formula & symmetry & case & functional & MLIP-BTE ⟨κ$_{lat}$⟩ at 300 K [W/(m K)] & κ$_{L}$ along the highest-κ$_{L}$ direction (BTE, MLIP, 300 K) [W/(m K)] & LTC in the most thermally resistive direction at 300 K from the phonon Boltzmann equation with MLIP force constants [W/(m K)] & lattice thermal conductivity anisotropy ratio κ$_{max}$/κ$_{min}$ at 300 K (BTE, machine-learned potential) & Tr(κ$_{L}$)/3 of the isotope-pure crystal at 300 K from the phonon Boltzmann equation with an ML interatomic potential [W/(m K)] & average fractional linewidth Γ/ω at T = 300 K from the phonon BTE with an ML potential [%] \\
\hline
La4PoO4Se & P4/mmm & temperature: 300 & Boltzmann equation in PET-MAD (on a structure that the potential relaxed and DFT didn't) & 7.70 & 10.40 & 2.20 & 4.70 & 7.80 & 1.5 \\